First-principles data

PBEsol run on MnP-type NiGe (010) surface, 6.9 Å thin film finished: density of states within about 0.4 eV of the Fermi level = 0.524 states/eV per atom
r²SCAN run on monoclinic ordered Hf₀.₄Zr₀.₆N (#12) finished: density of states within about 0.4 eV of the Fermi level = 0.318 states/eV per atom
PET-OMAD-S (machine-learned potential) run on tetragonal WRuN (#129) finished: formation energy = -0.2 eV/atom
PBEsol run on cubic ordered GaAs₀.₇₅P₀.₂₅ (#215), neutral Hᵢ, 32-atom cell, chemical potentials of the pure elements finished: formation energy = 1.7 eV